First-principles data

- cyclo[C(CHCH)CH(O)CHCHCH]* → cyclo[C(CHC)CH(O)CHCHCH]* + H* on Rh(100): r2SCAN+rVV10//rev-vdW-DF2 (remark: not checked against measurements) ΔE_rxn (species adsorbed separately) -0.13 eV
- α-cristobalite SiO2(101) slab with 4.9 single Si–OH groups per square nanometer of surface, reaction O-SiH3* + OH → O-SiH2* + H2O (hydrogen abstraction by a radical; following O-H* + SiH3(NiPr2) → O-SiH3* + HNiPr2; the grafted Si is bonded to one O of the surface), 1.63 nm² supercell: RPBE//r2SCAN+rVV10 (remark: not checked against measurements) reaction energy from separated reactants to separated products -1.34 eV, reaction energy ΔE from non-interacting reactants to adsorbed products, desorption not included -1.62 eV, E_des of the gas-phase product 0.27 eV
- reaction Co(CH3CH(CH3)NC(CH2)NCH(CH3)CH3)(iPr-amd)* → Co(iPr-amd)* + CH3CH(CH3)NC(CH2)NCH(CH3)CH3* on Co/Si-terminated CoSi2(110), iPr-amd: N,N'-diisopropylacetamidinate: RPBE//rev-vdW-DF2 (remark: this method puts whole depositions too far uphill) ΔE_rxn (species adsorbed separately) -2.26 eV
- Al(C2H5)3I* dissociating to Al(C2H5)3* + I* on Al/Cu-terminated θ-CuAl2(101): optB88-vdW//rev-vdW-DF2 (remark: this method puts whole depositions too far uphill) ΔE_rxn (species adsorbed separately) -0.34 eV
- the reaction ZrCl4* + AlI2* → AlClI2* + ZrCl3* on Al-terminated D023-ZrAl3(110): r2SCAN+rVV10//rev-vdW-DF2 (remark: this method puts whole depositions too far uphill) ΔE_rxn (species adsorbed separately) 0.61 eV
- elementary step HI_ad → H_ad + I_ad on the Ir(111) surface in the presence of 2.9 coadsorbed PF3 per nm², surface cell area 1.03 nm²: RPBE//rev-vdW-DF2 (remark: not checked against measurements) ΔE_rxn (species adsorbed separately) -1.44 eV